Simulation summary

DD-PBE0 on HSE06 geometries predicts that tungsten replacing hafnium (W_Hf) in monoclinic HfO₂ (charge 0, spin 1, about C1 symmetry, nucleus: Hf with 7 O at 2.04 to 2.25 Å, 3.41 Å from the atom with the most spin, mean of 2 alike) has a N↑ − N↓ in the atom's Voronoi cell of 0.006 electrons. PBEsol predicts that wurtzite AlN with Lu on 8.33% of the cation sites ((0001) film at +3% biaxial strain, one quasi-random Al44Lu4N48 cell) (remark: not checked against measurements) has an open-circuit LA velocity along c, v_L^D of 8.56 km s⁻¹. B3LYP-D4/C-PCM predicts that the second transition state in the aqueous cleavage of the Si-O bond of Si(OSiH3)2(OH)-OSiH3 (a cluster model of SiO2) by HO2⁻ (keeping its O-O bond) (3 further explicit waters, etchant at 1 mol/L, associative path; at this point: Si-O breaks) has a Si-O bond distance (bond to the leaving group) of 2.421 Å and an imaginary frequency (absolute value) of 155 cm⁻¹. harmonic transition-state theory on optB88-vdW//rev-vdW-DF2 predicts that the CH₃CCH₂* + O* → CH₃CCH* + OH* step on the (110) surface of Mo (remark: the same calculation in rev-vdW-DF2 missed its lab check on barriers; a lower path, on which other bonds change too, may exist) has a log10 of the forward reaction rate per site in s⁻¹ at unit coverages and 200 °C of 0.3, a log10 of the forward reaction rate per site in s⁻¹ at unit coverages and 300 °C of 2.6, a log10 of the forward reaction rate per site in s⁻¹ at unit coverages and 400 °C of 4.3 and a log₁₀(k_−1/s⁻¹), reverse step, per site with θ = 1 for each reacting adsorbate, T = 300 °C of 2.3. r2SCAN+rVV10 predicts that Al(OEt)3 adsorbed on bare Cu(111) (molecular adsorbate, areal density 0.67 nm⁻²) has a surface distortion energy of 0.11 eV, a molecular deformation energy on adsorption of 1.19 eV, an adsorbate-surface interaction energy relative to the deformed fragments of -3.39 eV and an E_ads,nl (nonlocal dispersion part of the adsorption energy) of -0.80 eV. LAK on r2SCAN geometries predicts that an O atom (bonded to 3 In at 2.09 to 2.17 Å) in amorphous ternary oxide containing indium and gallium in a mole ratio of 2 to 1 (defect-free, melt-quenched sample 1) (remark: such values missed their lab check; a learned potential made the glass) has a C_Q(¹⁷O) of 3.54 MHz. PBEsol on r2SCAN+rVV10 geometries gives N_O at the 180° domain wall on (100) in polar orthorhombic Hf₀.₅Zr₀.₅O₂ (space group Pca2_1) (with the tetragonal pattern reversed and the polar layers in register, cations ordered in planes that alternate along c, charge -1, defect at (0.25, 0.75, 0.25) of the non-polar parent's cell, 3-fold O site, one defect per 51 Å² of wall, wall moving with oxygen crossing the cation plane) (remark: not checked against measurements) a pristine-wall migration barrier for the same area of wall of 0.116 eV. transition-state theory on RPBE-D3(0) on r2SCAN+rVV10 geometries gives atomic phosphorus (one atom) on a freestanding monolayer h-BN nanosheet with a single B-site vacancy (remark: not checked against measurements; only between two bound sites, not for getting free; leaving the opening costs more; rough, by a factor of ten or more; no tunnelling) a log10 of the rate constant in s⁻¹ for crossing the barrier through the sheet from the landing site at 25 °C of -61.2 and a log10 of the rate constant in s⁻¹ for crossing the barrier through the sheet from the landing site at 400 °C of -19.9.